Computed values

DFT (r2SCAN) gives Cu2CeRbP2 (#164) a mean Bader effective charge Q_B of Rb of 0.75 e, a mean Bader effective charge Q_B of Ce of 1.62 e, a mean Bader effective charge Q_B of Cu of 0.02 e and a mean Bader effective charge Q_B of P of -1.20 e.

DFT (r2SCAN) predicts that AgSc3 (#74) has a mean Bader effective charge Q_B of Ag of -2.83 e.

r²SCAN+rVV10 gives CdCaBaSb2 (#36) a mean Bader effective charge Q_B of Ba of 1.32 e, a mean Bader effective charge Q_B of Ca of 1.40 e, a mean Bader effective charge Q_B of Cd of 0.11 e and a mean Bader effective charge Q_B of Sb of -1.42 e.

DFT (r2SCAN) gives ordered MgIn0.25Ga3.75 (#123) a mean Bader effective charge Q_B of Mg of 1.58 e, a mean Bader effective charge Q_B of In of 0.22 e and a mean Bader effective charge Q_B of Ga of -0.44 e.